DFT results

rev-vdW-DF2 predicts that a neutral Mn vacancy in MnBi2Te4 (R-3m) (under +3% of biaxial strain in the (0001) plane, 28-atom cell) has a total spin moment per cell of 13.08 μB and a highest spin moment of any atom of 3.970 μB. PBE gives a neutral vacancy on the silicon sublattice (V<sub>Si</sub>) in β-Si<sub>3</sub>N<sub>4</sub> (periodic cell with 28 atoms) a total spin moment per cell of 3.986 μB and a highest spin moment of any atom of 0.621 μB. WC gives substitutional zirconium on the scandium site (Zr<sub>Sc</sub>) in Al<sub>3</sub>ScO<sub>6</sub> (#146) (1 out of 4) a total spin moment per cell of 1 μB and a highest spin moment of any atom of 0.383 μB. vdW-DF-cx predicts that a neutral vacancy on the arsenic sublattice (V<sub>As</sub>) (site 2 of 6) in AlGaAs<sub>2</sub> (#8) (periodic cell with 36 atoms) (remark: doubtful) has a total spin moment per cell of 0.001 μB and a highest spin moment of any atom of 0.000 μB. LDA predicts that a neutral vacancy on the carbon sublattice (V<sub>C</sub>) (site 1 of 8) in SiC<sub>4</sub> (#160) (periodic cell with 40 atoms) (remark: doubtful) has a total spin moment per cell of 0.125 μB and a highest spin moment of any atom of 0.030 μB. PBE predicts that substitutional bismuth on the cobalt site (Bi<sub>Co</sub>) in CoCl<sub>2</sub> (#122) (1 out of 10) has a total spin moment per cell of 2.006 μB and a highest spin moment of any atom of 2.326 μB. mBJ predicts that a neutral vacancy on the aluminum sublattice (V<sub>Al</sub>) in AlBN<sub>2</sub> (#6) (periodic cell with 32 atoms) has a total spin moment per cell of 1 μB and a highest spin moment of any atom of 0.282 μB. PBEsol+D3(BJ) gives substitutional bromine on the sulfur site (Br<sub>S</sub>) in Ga<sub>4</sub>TeSe<sub>2</sub>S (#156) (1 out of 4) (remark: doubtful) a total spin moment per cell of 0.445 μB and a highest spin moment of any atom of 0.023 μB. PBE+U gives a Si substitutional on Al (SiAl) in bismuth iron aluminum oxide Bi<sub>2</sub>FeAlO<sub>6</sub> (R3, rhombohedral) (1 out of 4) a total spin moment per cell of 19 μB and a highest spin moment of any atom of 4.126 μB. PBEsol gives Sb substituting for Zn (site 1 of 3) in Zn5Se4Te (I-4m2) (20% Sb) (remark: doubtful) a total spin moment per cell of 0.370 μB and a highest spin moment of any atom of 0.072 μB. HSE06 predicts that substitutional lead on the indium site (Pb<sub>In</sub>) (site 1 of 4) in In<sub>4</sub>P<sub>3</sub>As (#1) (1 out of 16) (remark: doubtful) has a total spin moment per cell of 0.000 μB and a highest spin moment of any atom of 0.000 μB. PBEsol predicts that a neutral chromium antisite on the platinum site (Cr<sub>Pt</sub>) in A15 PtCr<sub>3</sub> (#223) (periodic cell with 32 atoms) (remark: doubtful) has a total spin moment per cell of 0.272 μB. PBEsol gives a neutral vacancy on the oxygen sublattice (V<sub>O</sub>) (site 2 of 2) in CrSr<sub>2</sub>O<sub>4</sub>Cl (#57) (periodic cell with 32 atoms) a total spin moment per cell of 6 μB and a highest spin moment of any atom of 1.646 μB. PBEsol gives substitutional carbon on the nitrogen site (C<sub>N</sub>) (site 4 of 8) in GeSi<sub>2</sub>N<sub>4</sub> (#6) (12.5% C doping) a total spin moment per cell of 0.999 μB and a highest spin moment of any atom of 0.368 μB. r2SCAN predicts that a neutral magnesium antisite on the titanium site (Mg<sub>Ti</sub>) in TiMg<sub>2</sub>SiO<sub>6</sub> (#146) (periodic cell with 40 atoms) has a total spin moment per cell of 1.999 μB and a highest spin moment of any atom of 0.257 μB. r2SCAN+D3(BJ)-ATM gives a neutral vacancy on the oxygen sublattice (v<sub>O</sub>) (site 3 of 3) in V<sub>2</sub>CuO<sub>6</sub> (#2) (periodic cell with 36 atoms) a total spin moment per cell of 2 μB and a highest spin moment of any atom of 0.474 μB. PBEsol predicts that a neutral vacancy on the titanium sublattice (V<sub>Ti</sub>) in TiO<sub>2</sub> (#152) (periodic cell with 27 atoms) has a total spin moment per cell of 2 μB and a highest spin moment of any atom of 0.379 μB. PBE predicts that substitutional carbon on the nitrogen site (C<sub>N</sub>) in SnMg<sub>2</sub>SiN<sub>4</sub> (#82) (1 out of 20) has a total spin moment per cell of 1 μB and a highest spin moment of any atom of 0.362 μB. revPBE predicts that substitutional nitrogen on the oxygen site (N<sub>O</sub>) in tausonite (TiSrO<sub>3</sub>) (4.17% N doping) has a total spin moment per cell of 1 μB and a highest spin moment of any atom of 0.616 μB. r2SCAN gives substitutional manganese on the silver site (Mn<sub>Ag</sub>) in 3R-RhAgO<sub>2</sub> (25% Mn doping) (remark: doubtful: the moment doesn't fit the electron count, so bands are partly filled on this k-mesh) a total spin moment per cell of 4.288 μB and a highest spin moment of any atom of 4.125 μB. PW91 gives a neutral Ga vacancy (site 2 of 2) in InGa2Al3N6 (Cm) (36-atom cell) a total spin moment per cell of 3 μB and a highest spin moment of any atom of 0.219 μB. RPBE predicts that substitutional boron on the germanium site (B<sub>Ge</sub>) in GeSiS<sub>4</sub> (#82) (1 out of 5) (remark: doubtful) has a total spin moment per cell of 0.998 μB. PBEsol predicts that a neutral vacancy on the germanium sublattice (V<sub>Ge</sub>) in GeSi<sub>7</sub> (#215) (periodic cell with 32 atoms) (remark: doubtful: the moment doesn't fit the electron count, so bands are partly filled on this k-mesh) has a total spin moment per cell of 0.666 μB and a highest spin moment of any atom of 0.037 μB. PBE predicts that substitutional antimony on the sulfur site (Sb<sub>S</sub>) (site 1 of 5) in Sn<sub>2</sub>HfS<sub>5</sub>Se (#156) (5% Sb doping) (remark: doubtful: the moment doesn't fit the electron count, so bands are partly filled on this k-mesh) has a total spin moment per cell of 0.556 μB and a highest spin moment of any atom of 0.259 μB.